[optB88-vdW] RhRu4Sc5(110) surface in P4/mmm, no. 123, 6.7 Å film: vacuum work function = 4.5 eV
[DFT (PBEsol)] IrFeTiHf in F-43m, no. 216: atomic volume = 15 Å^3/atom
[DFT-LDA] Hg8Se3STe4 in C2, no. 5: energy relative to the composition-weighted average of Hg2SeTe and Hg2STe in their I-42d forms = 0.965 meV/atom
[r2SCAN meta-GGA] ZnZr5Sb3 in P63/mcm, no. 193, neutral V_{Zr} defect (8-fold site), 36-atom cell: density of electronic states g(E) within roughly 0.4 eV on either side of the Fermi level = 0.495 states/eV per atom
[optB88-vdW] Ir3ZrMg2(010) surface in Cmmm, no. 65, 13.4 Å film: density of electronic states g(E) within roughly 0.2 eV on either side of the Fermi level = 0.524 states/eV per atom
[DFT (PBEsol)] AgMnSe2 in P-3m1, (11-20) surface, 7.5 Å film: surface energy = 0.5 J/m²
[HSE06 hybrid DFT] Nb2O2F3 in C2/c, (001) surface, 10.7 Å film: calculated band gap = 1.0 eV
[r2SCAN meta-GGA] Mg3Al2Cd16Te21 in Cm, close pair (remark: doubtful: the cell, or its vacuum, may be too small for this result): pair association energy (negative favors association) = -0.169 eV
[DFT (PBEsol)] indium monosulfide in Pnnm, no. 58, Al_{S} defect, 1 in 16: energy of substitution = 2.7 eV
[WC] Sn2In(001) surface in I4/mmm, no. 139, 22.1 Å film: surface energy = 0.5 J/m²
[DFT (PBEsol)] WYN3(010) surface in Ama2, no. 40, 7.2 Å film: surface energy = 1.0 J/m²
[r2SCAN meta-GGA] Al5Cu2NiIr2 in Amm2, no. 38: unit cell dimension a = 2.958 angstrom, b = 4.184 angstrom, c = 20.89 angstrom, density = 9.057 g/cm^3, avg. NN distance r_NN = 2.531 angstrom, min. internuclear distance = 2.467 angstrom